Computed values

According to PBEsol ΔSCF on r2SCAN+rVV10 geometries, an Al atom (in CH3Al; bonded to C, and to 3 O of the surface) of reacted AlMe3 (split into CH3Al (on O) and 2 × CH3 (on Al)) on clean α-Al2O3(0001) slab (coverage 0.73 per nm²) (remark: not checked against measurements; other products may be lower) has an EB(Al 2p3/2) − EB(Al 2p3/2, Al bonded to 3 C in gaseous AlMe3) of -0.58 eV.